r2SCAN run on trigonal Pb2SnS2Te(11-20) slab (P-3m1, no. 164), thickness t = 8.5 Å finished: electron affinity = 3.37 eV
mBEEF run on orthorhombic ordered LaAl2Sn1.5Si0.5 (Amm2, no. 38) finished: formation energy = -0.27 eV/atom
r2SCAN+rVV10 run on tetragonal CoCu3Al4(110) slab (P4/mmm, no. 123), thickness t = 10.3 Å finished: workfunction = 4.71 eV
LDA run on cubic HfIrCoIn (F-43m, no. 216) finished: average DOS within approximately ±0.2 eV of the Fermi level = 0.618 states/eV per atom, Fermi-surface average of vF = 3.199 10⁵ m/s, degree of spin polarisation around EF = 0.72 %, maximum site-projected spin moment = 0.777 μ_B
HISS run on K2HgTe2 (C2/m), (010) surface, 10.6 Å film finished: calculated bandgap = 2.78 eV
HSE06 run on tetragonal FeIn2Se4(101) slab (I-42m, no. 121), thickness t = 10.3 Å finished: calculated bandgap = 1.63 eV
r2SCAN+SOC run on V7WMo4Pd4 (I4mm) (remark: doubtful: it includes the strain energy of another functional's geometry) finished: formation energy = -0.18 eV/atom
HSE06 run on tetragonal Ti2In (I4/mmm, no. 139) finished: average DOS within approximately ±0.4 eV of the Fermi level = 0.585 states/eV per atom